Simulation summary

vacancy-compensated Sr-doped Pca2₁ HfO2, Sr on 6.25% of cation sites and vacancies on 3.12% of O sites ((111) epitaxial film, biaxial strain of 0%, alloy modelled by one Hf30Sr2O62 SQS, spatially uniform switching where the spacer layers turn polar and the polar layers turn into spacers) was studied in DFT-LDA (remark: not checked against measurements), where its ΔEsw (switching barrier) equals 69.3 meV per formula unit, its end-point energy difference of the switching path (final minus initial) at fixed dopant arrangement equals 58.2 meV per formula unit and its half of the polarisation reversal 2P_s along the c-axis equals 49.3 μC/cm2.
Zn on Y's site in cubic Y2O3 (space group Ia-3) (on the Y site with 6 O neighbours at a mean 2.28 Å, net spin 2 μB at charge +1 and 1 μB at charge 0) was studied in HISS (remark: the same atoms are lower as another defect; such values missed their lab check), where its vertical emission energy for radiative electron capture at charge state +1 equals 3.65 eV and its vertical electron photoionization energy of the defect in charge state 0 equals 6.31 eV.